Computed values

| Formula | Symmetry | System | Theory | Electron affinity [eV] |
|---|---|---|---|---|
| orthorhombic dibarium diphosphate(001) slab | - | terminated by Ba over 2 O, from the bulk band edges | HSE | -0.45 |
| YCuOTe | P4/nmm | (101) surface, ending in Te over CuO, from the bulk band edges | HSE | 3.09 |
| tetragonal ZnGa2SiAs4(101) slab | I-42m | terminated by a half-occupied layer of Zn over As, from the bulk band edges | r²SCAN | 3.69 |
| Ni3(BO3)2 | Pnnm | (001) surface, ending in Ni over 2 O, from the bulk band edges | HSE | 1.87 |